Within rev-vdW-DF2, Cu(111) with adsorbed SiCl(CH$_{3}$)$_{2}$ (remark: this method missed its lab check) is found to have a formation energy w.r.t. CH$_{4}$(g) + SiH$_{4}$(g) + HCl(g) + H$_{2}$(g) of -1.08 eV.
polar orthorhombic (Pca21) HfO$_{2}$ with Zr on 75% of the cation sites (fully relaxed Zr$_{24}$Hf$_{8}$O$_{64}$ supercell, one special quasi-random structure) was studied in HSE06, where its average clamped static dielectric constant equals 23.7, its static dielectric tensor component ε$_{11}$ at fixed strain, with 1 along the long axis a equals 20.3, its static dielectric constant along b at fixed strain equals 25.7 and its κ along the polar axis c (static, fixed strain) equals 25.0.
the reaction CH3CHCH* → CH3CCH* + H* on Hf/N-terminated HfN(100) was studied in r²SCAN+rVV10//rev-vdW-DF2 (remark: not checked against measurements; the program warned about an electronic state), where its ΔE$_{rxn}$ (species adsorbed separately) equals 0.14 eV.
Within r2SCAN, Mo solute in NbC (#225) (rich limits from the elemental reference phases or the onset of spontaneous vacancy formation, neglecting secondary compound phases) (remark: not checked against measurements; this route is in doubt) is found to have an activation energy for interstitial diffusion at equilibrium under Nb-rich conditions, referenced to the most stable site of 9.39 eV and an activation energy for interstitial diffusion at equilibrium under C-rich conditions, referenced to the most stable site of 9.45 eV.
Within ωB97X-D3(BJ), gaseous TeOF3 (name: trifluorooxotellurium) is found to have a d(Te–O) of 1.906 Å, a shortest Te–F bond length (central atom to ligand) of 1.852 Å, a longest Te–F distance from the central atom to a ligand of 1.918 Å, a F-Te-F bond angle (min.) of 86 deg, a max. bond angle F-Te-F of 157 deg and a min ∠F-Te-O of 80 deg.
The reaction N-H* + AlMe3 → N-AlMe2* + CH4 (first ligand exchange) on SiO$_{2}$(101) (α-cristobalite, 4.9 NH$_{2}$/nm²) (1.63 nm² supercell) was studied in RPBE//r²SCAN+rVV10 (remark: r2SCAN+rVV10 missed its lab check on barriers; the surface is metastable, as it has a lower form), where its forward barrier from the adsorbed state equals 1.18 eV, its saddle-point energy relative to the reactant asymptote equals 0.54 eV and its E$_{a}$,rev (from adsorbed products) equals 1.27 eV.
Within PBEsol on r²SCAN geometries, Zn at an Ta site in a-TaN (avg. over sites) (remark: not checked against measurements; a learned potential made the glass; only 1 site gave a value; sites were chosen for an easy hop of the host's atom) is found to have a hopping barrier to a neighbouring vacant Ta site of 0.12 eV.
Within HSE06 ΔSCF on r²SCAN geometries, an O atom (neighbours Zn at 2.01 Å (which has 4 O), In at 2.07 Å (4 O), In at 2.20 Å (6 O); 2.69 Å from the defect) at an O vacancy (charge +2; the missing O was bonded to 2 In and 2 Zn; nearest metals Zn at 2.1 Å, In at 2.3 Å, In at 2.5 Å, Zn at 3.0 Å and Zn at 3.1 Å) in In-Zn-O in the amorphous phase (In:Zn at. ratio 1:1) (remark: not checked against measurements; a learned potential made the glass; without the cell's charged background, about 0.2 eV higher per unit of positive charge) is found to have an O 1s core-level shift (CLS) from the mean O binding energy in the pristine film of 0.25 eV.
Within a collision-limit estimate on ωB97M-V//PBE0-D3(BJ), the gas-phase reaction RhCp(vtms)(CO) → RhCp(CO) + SiMe3(vinyl) (vtms: vinyltrimethylsilane) (remark: not checked against measurements; a ground state's spin is unsure) is found to have a log10(k∞,max/s⁻¹) at 200 °C of -1.0, a log10(k∞,max/s⁻¹) at 300 °C of 2.8 and a log10(k∞,max/s⁻¹) at 400 °C of 5.4.
A Ge-for-B substitution (Ge$_\text{B}$) in BN (#216) (defect charge +1, carrier-phonon scattering not included) was studied in HSE06 (partly with r²SCAN force constants) + T-matrix and Boltzmann transport (remark: the same calculation in r2SCAN missed its lab check on dopants that give free carriers; the defect's scattering is probably a little low; from a small supercell, whose images affect the defect strongly), where its critical defect concentration for a 10% drop in κ$_{L}$ at room temperature equals 2.7e+18 cm^-3 and its critical defect concentration for a 50% drop in κ$_{L}$ at room temperature equals 6e+19 cm^-3.
An ordered monolayer of the phosphonic acid C11H25O3P (R-PO(OH)2 → RPO3H* + ½ H2, R = undecyl) on bare TiN(100) was studied in rev-vdW-DF2 (remark: not checked against measurements; a small difference, which magnifies errors), where its ΔE$_{rxn}$ per additional molecule for a coverage change from 3.20 to 3.74 nm⁻² (exothermic if negative) equals -4.2 eV and its ΔE$_{rxn}$ per additional molecule for a coverage change from 3.74 to 4.48 nm⁻² (exothermic if negative) equals -4.1 eV.
Within harmonic transition-state theory on r²SCAN+rVV10//rev-vdW-DF2, the reaction Ir(CH3CH(CH2)CH3)F5* → Ir(CH3C(CH2)CH3)F5* + H* on Al/Ir-terminated IrAl(110) (remark: the same calculation in rev-vdW-DF2 missed its lab check on barriers; a bond is so stretched that an adsorbate may be little more than its pieces) is found to have a log10 of the forward rate constant in s⁻¹ at 200 °C of 6.8, a log10 of the forward rate constant in s⁻¹ at 300 °C of 7.9 and a log10 of the forward rate constant in s⁻¹ at 400 °C of 8.7.
An O atom (bonded to 4 In; 3.01 Å from the defect) at interstitial H (charge +1; as a hydroxyl; nearest metals In at 2.7 Å, In at 2.8 Å, In at 2.9 Å, In at 3.0 Å and In at 3.1 Å) in amorphous 4:1:1 indium-gallium-zinc oxide was studied in LAK on r²SCAN geometries (remark: such values missed their lab check; a learned potential made the glass; includes a lasting rearrangement of the glass), where its C_Q(¹⁷O) equals 1.78 MHz.
Within HSE06, the Si-vacancy pair (Si$_\text{N}$–V$_\text{N}$) in beta-Si$_{3}$N$_{4}$ (#176) (3-fold Si-coordinated N site (mean distance 1.73 Å) and 3-fold Si-coordinated N site (mean distance 1.74 Å), total magnetic moment 1 μB for q = +3 and 0 μB for q = +2) (remark: the pair isn't bound at some charges) is found to have a configuration-coordinate difference ΔQ between the q = +3 and q = +2 equilibrium geometries of 1.22 amu^½ Å and a maximum atomic displacement between charge states +3 and +2 of 0.13 Å.
Within HSE06, V_O in an Ru(0001)/a-SiO$_{2}$/Ru(0001) stack with 1.1 extra O atoms per nm² (at interface 1, 2.0 Å away from the last atomic plane of the electrode, bonded to 1×Ru and 1×Si, 10.5×10¹³ cm⁻²) (remark: one site in one model; run without spin; not checked against measurements) is found to have a formation energy with E$_{F}$ at the electrode Fermi level, relative to O$_{2}$ molecules of 3.54 eV, a ΔE(O at this site → O interstitial inside the metal electrode), negative if downhill of 4.70 eV and an O transfer energy from this site to the nearer interface (negative = favourable) of 0.39 eV.
Within r2SCAN, a Zn atom (bonded to 4 O; 3.26 Å from the defect) at an O vacancy (charge 0; the missing O was bonded to 1 In and 2 Ga; nearest metals Ga at 1.5 Å, In at 1.9 Å, Ga at 2.7 Å, Zn at 3.2 Å and Zn at 3.3 Å) in amorphous InGaZnO4 of low density (4.75 g/cm³) (remark: not checked against measurements; a learned potential made the glass; with the core hole its sign may differ) is found to have an initial-state Zn 1s binding energy relative to the average for zinc in the defect-free film of -0.01 eV and an initial-state Zn 1s core-level binding energy shift relative to the same atom in the defect-free structure of -0.09 eV.
Within scalar-relativistic LDA, the Al + Kr system (two neutral atoms in free space) (lowest electronic state found, classical scattering, repulsive part of the potential, vs. center-of-mass energy) (remark: not checked against measurements) is found to have a momentum-transfer cross section at 100 eV of 3.74 Å², a momentum-transfer cross section at 300 eV of 2.04 Å², a momentum-transfer cross section at 1000 eV of 0.995 Å² and a momentum-transfer cross section at 3000 eV of 0.455 Å².
The reaction H(surface) + 1/2 F2(g) → F(surface) + 1/2 H2(g) on 4H-SiC(0001), with one H on each top Si atom, after replacing 1.0 H per nm² by F (0.98 nm² surface cell) was studied in rev-vdW-DF2//r²SCAN+rVV10 (remark: r2SCAN+rVV10 missed its lab check on metals; on the hexagonally stacked one of this polytype's two terraces), where its mean differential reaction energy over the range from zero to this coverage equals -4.00 eV.
Within LAK on r²SCAN geometries, an O atom (bonded to 2 Ga and 1 Zn at 1.82 to 2.00 Å) in amorphous 2:3:1 indium-gallium-zinc oxide (quenched structure 2, no defects) (remark: such values missed their lab check; a learned potential made the glass) is found to have a C_Q(¹⁷O) of 6.04 MHz.
The reaction MeSH → CH3S* + H* (by C-H scission; MeSH = methanethiol) on bare tungsten(110) (A = 1.13 nm², P = 10 Pa) was studied in transition-state theory on r²SCAN+rVV10 (remark: this method missed its lab check on sticking probabilities; with estimated vibrations), where its log10(A / s⁻¹) for the reaction from the adsorbed state at 250 °C equals 13.8 and its log10 k$_{fwd}$ (k$_{fwd}$ in s⁻¹, adsorbed reactant) at 250 °C equals 7.1.
C$_{2}$H$_{5}$* decomposition to CH$_{3}$CH* + H* on the Si termination of C49-TiSi$_{2}$(021) in the a < c < b cell setting was studied in harmonic transition-state theory on r²SCAN+rVV10//rev-vdW-DF2 (remark: the same calculation in rev-vdW-DF2 missed its lab check on barriers), where its log10 of the forward rate constant in s⁻¹ at 200 °C equals 3.3, its log10 of the forward rate constant in s⁻¹ at 300 °C equals 5.0, its log10 of the forward rate constant in s⁻¹ at 400 °C equals 6.1 and its log₁₀(k_−1/s⁻¹), reverse step, per site with θ = 1 for each reacting adsorbate, T = 300 °C equals 8.2.
O_i defect in amorphous In-Ga-Zn oxide, cation ratio In:Ga:Zn = 5:1:3 (at a site where it rests at charge 0 as a peroxide ion, with O bonded to Zn at 2.02 Å, Zn at 2.03 Å, In at 2.40 Å, and O bonded to In at 2.13 Å, In at 2.14 Å, Fermi level at the conduction band minimum, against ½O2) was studied in HSE06 (remark: a learned potential made the glass; not checked against measurements, and a related check on crystals missed; one site in one model; includes a lasting rearrangement of the glass), where its E^f (q = -2) equals -0.55 eV.
Within harmonic transition-state theory on r²SCAN+rVV10//rev-vdW-DF2, the reaction CH2CCHCH* → CH2CCHC* + H* on Rh(111) (remark: the same calculation in rev-vdW-DF2 missed its lab check on barriers; the slab's lower magnetic state isn't used) is found to have a log10 of the forward rate constant in s⁻¹ at 200 °C of 8.7, a log10 of the forward rate constant in s⁻¹ at 300 °C of 9.5, a log10 of the forward rate constant in s⁻¹ at 400 °C of 10.0 and a log₁₀(k_−1/s⁻¹), reverse step, per site with θ = 1 for each reacting adsorbate, T = 300 °C of 8.0.
An O atom (of a hydroxyl; neighbours Zn at 2.07 Å (which has 4 O), In at 2.22 Å (5 O); H at 0.998 Å; 1.0 Å from the defect) at interstitial H (charge +1; as a hydroxyl; nearest metals Zn at 2.5 Å, In at 2.6 Å, Ga at 2.7 Å, In at 2.8 Å and Zn at 2.9 Å) in amorphous 1:1:4 indium-gallium-zinc oxide (1 eV broadening, energies calibrated against the measured ZnO peak) was studied in r²SCAN with a full core hole (remark: not checked against measurements; a learned potential made the glass), where its O K-edge XAS peak cross-section (1st of 4 peaks) equals 0.70 Mb, its oxygen K-edge photoabsorption cross section at peak 2 of 4 equals 0.71 Mb, its photoabsorption cross-section σ at the 3rd of 4 O K-edge peaks equals 1.42 Mb and its O K-edge absorption cross section at the 4th of 4 peaks equals 0.43 Mb.